PBEsol run on RhCoP in F-43m finished: formation enthalpy = -0.7 eV atom⁻¹
HSE06 run on BaCu4P2 in Cmmm finished: computed band gap = 0.0 eV
PET-MAD-S 1.6 (machine-learned potential) run on CsAuH2 in R-3m (remark: doubtful: it relaxed to a cell whose proportions differ from the given one's by over 8%; without LO-TO splitting) finished: highest Γ-point phonon frequency = 1998 cm⁻¹
HSE06 run on Bi2Si2O7 in C2/m finished: computed band gap = 3.5 eV